{"formula": "zinc-blende BP", "case": "substitutional fluorine on the phosphorus site (F_P), charge state +1, 1 unpaired electron, off-center F, free-carrier scattering neglected, defect concentration 1×10²⁰ cm⁻³", "xc": "PBEsol (partly with r2SCAN force constants) + T-matrix and Boltzmann transport", "remark": "the same calculation in r2SCAN missed its lab check on dopants that give free carriers; leaves out scattering by the defect's spin or reorientation; from a small supercell, whose images affect the defect strongly", "lattice thermal conductivity κL at 300 K for a boundary mean free path of 20 nm [W/(m K)]": 23.1, "lattice thermal conductivity κL at 300 K for a boundary mean free path of 100 nm [W/(m K)]": 44.5, "lattice thermal conductivity κL at 300 K for a boundary mean free path of 1000 nm [W/(m K)]": 69.3}
{"formula": "alpha-Al2O3", "sg": "R-3c", "case": "Sn on Al's site, charge -1, no free-carrier scattering, 1e20 defects/cm³, averaged over directions", "xc": "PBEsol (partly with r2SCAN force constants) + T-matrix and Boltzmann transport", "remark": "the same calculation in r2SCAN missed its lab check on dopants that give free carriers; the defect's scattering is probably a little low; may not be converged in the phonon mesh", "lattice thermal conductivity κL at 300 K including only the force-constant perturbation of the defect [W/(m K)]": 29.7}